Computed values

With r²SCAN+rVV10, we obtain for BaCaZnP2 [Cmc21] a ρ<sub>calc</sub> of 4.13 g/cm3, an energy above the lowest-energy combination of other phases of -32 meV atom⁻¹ and a cohesive energy of the solid of 3.82 eV per atom.

Calculations on Zr<sub>5</sub>Sb<sub>4</sub> [P6<sub>3</sub>/mcm, No. 193] with PBEsol yield a net spin moment of 0.0 μB/atom.

Calculations on scheelite-type ZnCaF<sub>4</sub> with HSEsol yield a ΔH<sub>f</sub> of -3.3 eV per atom.

Calculations on the (0001) surface of Y2Cu7 [R-3m] with r2SCAN yield a surface formation energy of 1.4 J m-2.

With r2SCAN, we obtain for the Sn<sub>8</sub>Zn<sub>7</sub>CuAs<sub>16</sub> (101) surface [I-4, No. 82] a surface formation energy of 0.7 J m-2.

Calculations on In<sub>2</sub>AgAsS<sub>2</sub> [Cc, No. 9] with r²SCAN+rVV10 yield a bulk modulus K of 59 GPa.

With r2SCAN, we obtain for Ir<sub>4</sub>LuCa [F-43m, No. 216] a bulk modulus K of 205 GPa.

With r²SCAN+rVV10, we obtain for MgHg4Te5 [I-4m2] a ΔH<sub>f</sub> of -0.3 eV per atom.

Calculations on BaHgO2 [R-3m] with r2SCAN yield a bulk modulus K of 52 GPa.

With RPBE, we obtain for the (10-2) surface of luberoite (Pt<sub>5</sub>Se<sub>4</sub>) (slab: large) an energy of sulfur adsorption with the revised Perdew–Burke–Ernzerhof (RPBE) functional of -0.04 eV.

Calculations on the (001) surface of Zr2As3Se [P-4m2] with r2SCAN yield a surface formation energy of 0.7 J m-2.

With HSE06, we obtain for NbLi<sub>7</sub>P<sub>4</sub> [P-43m, No. 215] a theoretical band gap E<sub>g</sub> of 2.0 eV.

With r²SCANh, we obtain for ordered Na<sub>0.0625</sub>Li<sub>0.9375</sub>TaO<sub>3</sub> [P-1, No. 2] a ΔH<sub>f</sub> of -2.9 eV per atom.

With HSE06, we obtain for cadmium stannate [Pbam, No. 55] a theoretical min. direct gap of 2.14 eV and a bandgap calculated with spin–orbit coupling (SOC) of 2.09 eV.

Calculations on the CoFeV<sub>2</sub>Zr<sub>2</sub> (011) surface [Amm2, No. 38] with r2SCAN yield an adsorption energy E<sub>ads</sub> of H at the r2SCAN level of -1.14 eV, an adsorption energy E<sub>ads</sub> of S at the r2SCAN level of -3.67 eV and a hydrogen adsorption energy minus sulfur adsorption energy with the r2SCAN meta-GGA functional of 2.52 eV.

With r2SCAN, we obtain for the AlMoHf (001) surface [Amm2, No. 38] a surface formation energy of 2.3 J m-2.

With r2SCAN, we obtain for the Fe<sub>4</sub>V (015) surface [Fmmm, No. 69] a surface formation energy of 2.5 J m-2.

Experiment gives LaTiO3 (phase not stated) a saturation moment per atom of 0.0014 μB (polycrystal, 4.2 K, weak ferromagnet, approximate value). With r2SCAN, we obtain for orthorhombic lanthanum titanium trioxide a net spin moment of 0.0 μB/atom.

Calculations on the Zn<sub>6</sub>RhCa<sub>2</sub> (0001) surface [P-3m1, No. 164] with r2SCAN yield a work function of 4.0 eV.

Calculations on lead sulfide [Cmcm, No. 63] with the study of doping limits (r²SCAN+rVV10, against HSE06's band edges) yield an n-type doping limit below the conduction band minimum of -0.04 eV and a p-type Fermi-level pinning energy above the valence-band maximum of -0.11 eV.

With an optimally tuned hybrid (PBE-based), we obtain for AlCdCuTe<sub>3</sub> [C222<sub>1</sub>, No. 20] a tuned short-range Hartree–Fock exchange fraction of 34.0 % and a spread Ω of the Wannier function used in the optimal tuning of 3.08 Å².

Calculations on Sb<sub>2</sub>TeS<sub>6</sub> [C2/m, No. 12] with r²SCAN+D4 yield a G of 16 GPa and a Young's modulus of 42 GPa.

With PBEsol, we obtain for the SnGaY<sub>2</sub> (012) surface [P2<sub>1</sub>/m, No. 11] a surface formation energy of 1.1 J m-2.

Calculations on Nb<sub>2</sub>ZrBa<sub>2</sub>O<sub>9</sub> [P6<sub>3</sub>/mmc, No. 194] with HSE06 yield a ΔH<sub>f</sub> of -3.0 eV per atom.

With r²SCANh, we obtain for V<sub>2</sub>HfO<sub>6</sub> [Pbcn, No. 60] a theoretical min. direct gap of 1.46 eV, a ρ<sub>calc</sub> of 6.87 g/cm3 and an energy above the lowest-energy combination of other phases of 14 meV atom⁻¹.

With r2SCAN, we obtain for the Nb<sub>3</sub>N (031) surface [Pnma, No. 62] a surface formation energy of 2.5 J m-2.

With r2SCAN, we obtain for MgLi<sub>2</sub>SiSe<sub>4</sub> [Pmn2<sub>1</sub>, No. 31] a ΔH<sub>f</sub> of -1.1 eV per atom.

With PBEsol, we obtain for Sc4HfN4 [I4/m] a ρ<sub>calc</sub> of 6.10 g/cm3, an energy above the lowest-energy combination of other phases of 34 meV atom⁻¹ and a DOS at the Fermi level of 0.27 per eV per atom.

With r²SCAN+U, we obtain for B in an interstitial position (B<sub>i</sub>) in Ru<sub>7</sub>Ba<sub>2</sub>O<sub>18</sub> [P-1, No. 2] a B–host binding energy for a single guest atom of 4.14 eV, a relaxation volume of one B interstitial of 8.7 Å3 and a change in total cell magnetisation on addition of one boron atom of 3 μ_B.

Calculations on bismuth iridate [Fd-3m, No. 227] with r2SCAN yield a mean atomic volume of 13 Å^3/atom.

Calculations on the CuYTe<sub>2</sub> (100) surface [P2/m, No. 10] with band alignment (HSE06, as a correction to r²SCAN+rVV10) yield a lowest barrier to carrier injection from silicon with the HSE06 hybrid functional of -0.23 eV, a HSE06 hole barrier Φ<sub>h</sub> from Si at the lowest-energy surface of -0.21 eV and a HSE06 conduction-band discontinuity ΔE<sub>C</sub> at the lowest-energy face with respect to silicon of -0.23 eV.

Calculations on the Zn<sub>2</sub>Zr<sub>13</sub> (113) surface [P-1, No. 2] with r2SCAN yield a surface formation energy of 1.7 J m-2.